Simulation summary

Compound & System & Theory & Remark & log10 of the net rate per site in s⁻¹ at 150 °C, ignoring competing reactions & log10 of the net rate per site in s⁻¹ at 250 °C, ignoring competing reactions & log10 of the net rate per site in s⁻¹ at 350 °C, ignoring competing reactions \\
\hline
amorphous SiO$_2$ with 4.1 OH/nm² & reaction [C2H3O2]* + HfCp(NMe2)3 → NMe2* + [C2H3O2]Hf(C5H5)(NMe2)2 (HfCp(NMe2)3 = (cyclopentadienyl)tris(dimethylamido)hafnium) at a full inhibitor layer of acetic acid (bound by AcOH + OH* → C2H3O2* + H2O; 3.4 per nm²), less one molecule per cell,, 1.45 nm² periodic slab, gas held at 10 Pa & transition-state theory on rev-vdW-DF2//r2SCAN+rVV10 & not checked against measurements; an unconfirmed saddle; one patch of a glass that a learned potential made; the separated products may be too high; the slab has a lower form; with estimated vibrations & -11.2 & -10.0 & -9.2 \\